RPBE predicts that a (110) slab of full-Heusler GaMnCo<sub>2</sub> (remark: on (110), S next to Co and Mn, H to Mn) has a RPBE energy barrier for H<sub>2</sub>S dissociation from the molecularly adsorbed state of 0.18 eV and a RPBE transition-state energy for H<sub>2</sub>S dissociation of -0.56 eV.

RPBE predicts that the (114) surface of ZrAl3-type Pd3In (I4/mmm) (remark: on (114), next to Pd) has a RPBE energy barrier for H<sub>2</sub>S dissociation from the molecularly adsorbed state of 0.19 eV, a RPBE transition-state energy for H<sub>2</sub>S dissociation of -0.118 eV and a DFT-RPBE energy of side-by-side H<sub>2</sub>S dissociation products of -0.66 eV.